AM05 gives tetragonal ZrBa$_{2}$S$_{2}$Te$_{2}$ [I4/mmm] (remark: doubtful: it includes the strain energy of another functional's geometry) a ΔE$_{f}$ of -1.83 eV atom⁻¹.
rVV10 gives Ti2VGe2Si4 [C222] a volume of 14.6 Å³ per atom.
GGA-PBEsol predicts that orthorhombic silver aluminum telluride [Pmn2$_{1}$] (-1.6% isotropic strain within the (100) plane) has a calculated bandgap energy of 0.00 eV. Measurements on unstrained AgAlTe2 (chalcopyrite, I-42d) find a band gap of 2.35 eV.
GGA-PBEsol gives tetragonal HfZnCu$_{2}$S$_{4}$ [I$\bar{4}$2m] (+1.6% isotropic strain within the (001) plane) (remark: without LO-TO splitting) an ω$_{max}$(Γ) of 364 cm⁻¹.
GGA-PBEsol gives trigonal Na$_{3}$Cl$_{2}$Br [P$\bar{3}$m1] (remark: without LO-TO splitting) an ω$_{max}$(Γ) of 227 cm⁻¹.
LDA gives Mg4Se3Te [Cm] (-1% uniaxial strain along [010]) a volume of 27.5 Å³ per atom.
r²SCAN predicts that tetragonal ordered RbCaAs$_{0.5}$Sb$_{0.5}$ [P4mm] has a lowest Γ-point phonon frequency excluding acoustic modes (imaginary reported as negative) of 41.78 cm⁻¹, an average lattice thermal conductivity at 300 K of 1.239 W/m·K, a phonon thermal conductivity κ$_{ph}$ in the plane normal to c at 300 K of 1.519 W/m·K, a κ$_{L}$,c(300 K) of 0.680 W/m·K and an average lattice thermal conductivity of the isotopically pure crystal at 300 K of 1.255 W/m·K.
HISS predicts that CaFeRuGe2 [I-4m2] has a total magnetic moment per atom of 0.57 μB per atom.
r²SCAN predicts that Ga3PAsSb [Imm2] has a calculated E$_{g}$^dir of 0.655 eV.
HSE06 predicts that MgV2O6 [C2/m] has a calculated E$_{g}$^dir of 4.471 eV.
PET-OMat-S (machine-learned potential) gives monoclinic Cu$_{3}$Co$_{3}$La$_{3}$Ca$_{2}$Li [C2] a polycrystalline transverse sound velocity of 1.803 km/s and an elastic Debye temperature θ$_{D}$ of 215.3 K.
BEEF-vdW predicts that monoclinic TcLiCl$_{6}$ [C2/m] has a volume of 25.6 Å³ per atom.
r²SCAN predicts that tetragonal SnCu$_{2}$Au$_{2}$Sb [I4mm] (-1% isotropic strain within the (001) plane) has a volume of 18.3 Å³ per atom.
MACE-MPA-0 (machine-learned potential) predicts that triclinic ordered CuHgInTe$_{1.5}$S$_{1.5}$ [P1] has a bulk modulus K of 41 GPa.
rev-vdW-DF2 gives rhombohedral platinum diselenide [R$\bar{3}$m] (pressure: 2 GPa) a density of states within about 0.2 eV of the Fermi energy of 0.108 states/eV per atom.
PET-MAD-S 1.6 (machine-learned potential) predicts that 6H-silicon carbide [P6$_{3}$mc] (-1% isotropic strain within the (10$\bar{1}$0) plane) has a strain energy E$_{s}$ of 3.323 meV atom⁻¹ and an average in-plane normal stress (+ tensile, − compressive) of -5.217 GPa.